Calculated properties

- GaAlP2 in C2/m: DFT (r2SCAN) B0 81 GPa